Computed values

## baddeleyite-structured ZrO2(001) with a NiAl(110) overlayer
r2SCAN+rVV10 with HSE06 band edges results
n-type Schottky barrier: 1.13 eV

## ScPt(110) (Pm-3m) on a NiF2(110) (P42/mnm) substrate
r2SCAN+rVV10 with HSE06 band edges results
remark: this method failed a lab check: a barrier's change between two metals on one substrate
n-type Schottky barrier: 2.25 eV
p-type Schottky barrier: 3.74 eV

## Ni3B(011) (Pnma) on a Cu2HgGeS4(110) (I-42m) substrate
r2SCAN+rVV10 with HSE06 band edges results
remark: this method failed a lab check: a barrier's change between two metals on one substrate
n-type Schottky barrier: 0.486 eV
p-type Schottky barrier: 0.597 eV

## C49-TiSi2 on GaAs(110)
r2SCAN with HSE06 band edges results
remark: this method failed a lab check: a barrier's change between two contacts on one III–V crystal; this method failed a lab check: a barrier's change between two nitrides or other such compounds on Si or Ge
n-type Schottky barrier: 0.373 eV
p-type Schottky barrier: 0.853 eV

## Cu(110) (Fm-3m) on a BP(110) (F-43m) substrate
r2SCAN+rVV10 with HSE06 band edges results
remark: this method failed a lab check: a barrier's change between two metals on one substrate
n-type Schottky barrier: 1.17 eV
p-type Schottky barrier: 0.781 eV

## Li on In2AsP(001)
r2SCAN with HSE06 band edges results
remark: this method failed a lab check: a barrier's change between two contacts on one III–V crystal; this method failed a lab check: a barrier's change between two nitrides or other such compounds on Si or Ge
n-type Schottky barrier: -0.652 eV
p-type Schottky barrier: 1.40 eV

## Pnma Ni3B(010) on R-3m Ba3Nb2O8(0001)
r2SCAN+rVV10 with HSE06 band edges results
remark: this method failed a lab check: a barrier's change between two metals on one substrate
n-type Schottky barrier: 1.73 eV
p-type Schottky barrier: 4.46 eV

## Fm-3m Co2MnSi(211) on R-3m KLaTe2(0001)
r2SCAN+rVV10 with HSE06 band edges results
remark: this method failed a lab check: a barrier's change between two metals on one substrate
n-type Schottky barrier: 0.612 eV
p-type Schottky barrier: 1.35 eV

## Ti on AlGaAs2(110)
r2SCAN with HSE06 band edges results
remark: this method failed a lab check: a barrier's change between two contacts on one III–V crystal; this method failed a lab check: a barrier's change between two nitrides or other such compounds on Si or Ge
n-type Schottky barrier: 0.753 eV
p-type Schottky barrier: 0.987 eV

## La2SiO5(100) with a Ni(001) overlayer
r2SCAN+rVV10 with HSE06 band edges results
n-type Schottky barrier: 2.55 eV

## TiAl3(112) (I4/mmm) on a CaMoO4(001) (I41/a) substrate
r2SCAN+rVV10 with HSE06 band edges results
remark: this method failed a lab check: a barrier's change between two metals on one substrate
n-type Schottky barrier: 0.650 eV
p-type Schottky barrier: 4.17 eV

## P4132 Ta3Al2C(110) on Fm-3m CaO(100), fit 2
r2SCAN+rVV10 with HSE06 band edges results
remark: this method failed a lab check: a barrier's change between two metals on one substrate
n-type Schottky barrier: 1.22 eV
p-type Schottky barrier: 4.09 eV

## ZrN(100)/monolayer phosphorene
r2SCAN+rVV10 with HSE06 band edges results
remark: this method failed a lab check: a barrier's change between two contacts, against spectra
n-type Schottky barrier: 0.128 eV
p-type Schottky barrier: 1.39 eV

## Fm-3m Cu(110) on C2/m MgMoO4(010)
r2SCAN+rVV10 with HSE06 band edges results
remark: this method failed a lab check: a barrier's change between two metals on one substrate
n-type Schottky barrier: 0.950 eV
p-type Schottky barrier: 4.17 eV

## Be(10-11) (P63/mmc) on a ZnCN2(110) (I-42d) substrate
r2SCAN+rVV10 with HSE06 band edges results
remark: this method failed a lab check: a barrier's change between two metals on one substrate
n-type Schottky barrier: 2.59 eV
p-type Schottky barrier: 2.33 eV

## P-62m TaN(10-10) on Cm ScAl3N4(010) [wurtzite (11-20)]
r2SCAN+rVV10 with HSE06 band edges results
remark: this method failed a lab check: a barrier's change between two metals on one substrate
n-type Schottky barrier: 1.80 eV
p-type Schottky barrier: 3.24 eV